Simulation summary

crystal & system & functional & remark & equilibrium length of the product's new Zr-F bond [Å] & equilibrium length of the product's new O-H bond [Å] \\
\hline
fluorinated monoclinic ZrO2(-111), with 18.0 F per nm² & etch step *ZrF4 + *O + HF(g) + HF(g) → *ZrF4-F + *O-H + HF(g) (HF splitting its H-F bond over ZrF4 and O, with a second HF as the proton's relay), at a site with one Zr that starts bonded to O at 1.97, O at 1.99, O at 2.24, F at 2.02, F at 2.07, F at 2.16 and F at 2.36 Å, 1.33 nm² cell & r2SCAN+rVV10 & the surface is metastable, as it has a lower form & 1.96 & 1.00 \\